DFT-r2SCAN predicts that CsReN2S (Pbcm) has a shear modulus of 9 GPa and a Young's modulus of 23 GPa.
r²SCAN+rVV10 gives MoP3S2 (P-3m1) a shear modulus of 33 GPa and a Young's modulus of 79 GPa.
DFT-PBE gives Ga4Pt4Y3 (Immm) a shear modulus of 27.5 GPa and a Young's modulus of 77 GPa.
DFT-r2SCAN predicts that In2LuGdLi4 (P4/mmm) has a shear modulus of 36.7 GPa and a Young's modulus of 87 GPa.
r²SCAN+rVV10 predicts that PdCsF5 (P-1) (treated as non-magnetic) has a shear modulus of 11 GPa and a Young's modulus of 29 GPa.
DFT-PBE gives antifluorite Ir2P a shear modulus of 91 GPa and a Young's modulus of 247 GPa.
DFT-PBE gives WVZr (Amm2) a shear modulus of 41 GPa and a Young's modulus of 114 GPa.
DFT-r2SCAN gives NiCoTa4 (I422) a shear modulus of 78.7 GPa and a Young's modulus of 212 GPa.
DFT-PBE gives Na2ZnS2 (Ibam) a shear modulus of 13.4 GPa and a Young's modulus of 35 GPa.
r²SCAN+rVV10 gives P8Cl (C2/m) a shear modulus of 18 GPa and a Young's modulus of 44 GPa.
DFT-PBE predicts that TaRuSi (Ima2) has a shear modulus of 90.2 GPa and a Young's modulus of 241 GPa.
DFT-r2SCAN gives BiNaO3 (Pnna) a shear modulus of 41.2 GPa and a Young's modulus of 107 GPa.
DFT-r2SCAN predicts that Ir3ScB2 (P6/mmm) (treated as non-magnetic) has a shear modulus of 146 GPa and a Young's modulus of 373 GPa.
r²SCAN+rVV10 gives gamma-Sr2GeSe4 a shear modulus of 18 GPa and a Young's modulus of 45 GPa.
DFT-PBE predicts that cubic Zr2C (Fd-3m) has a shear modulus of 71 GPa and a Young's modulus of 180 GPa.
DFT-r2SCAN gives LiRh6B (R-3) a shear modulus of 73 GPa and a Young's modulus of 196 GPa.
DFT-r2SCAN gives Sn4Ag4La3 (Immm) a shear modulus of 42 GPa and a Young's modulus of 105 GPa.
DFT-r2SCAN predicts that RbCuNpS3 (Cmcm) has a shear modulus of 22.6 GPa and a Young's modulus of 56 GPa.
DFT-r2SCAN predicts that SnTaNi2 (Fm-3m) has a shear modulus of 53 GPa and a Young's modulus of 145 GPa.
r²SCAN+rVV10 predicts that Bi2Pb2Pt3La2 (P-4m2) has a shear modulus of 26 GPa and a Young's modulus of 71 GPa.
DFT-r2SCAN predicts that Al3PtPd2Y3 (P-62m) (treated as non-magnetic) has a shear modulus of 38 GPa and a Young's modulus of 102 GPa.
DFT-r2SCAN predicts that Li2B4O7 (C2) has a shear modulus of 36 GPa and a Young's modulus of 89 GPa.
DFT-r2SCAN gives NaBaW2O6 (P4/mmm) a shear modulus of 100 GPa and a Young's modulus of 260 GPa.
r²SCAN+rVV10 predicts that HfCs2Br4F2 (I4/mmm) has a shear modulus of 7 GPa and a Young's modulus of 18 GPa.